Q: What does PBE0+D4 give for a (100) slab of Mg3Zn2HgO6 (magnesium zinc mercury oxide) (space group C2) (4.9 Å slab)?
A: The electron affinity is 3.5 eV.

Task: estimate the GGA-PBE result for Ga2CO (space group P3m1).
Answer: mean atomic volume 13 Å³/atom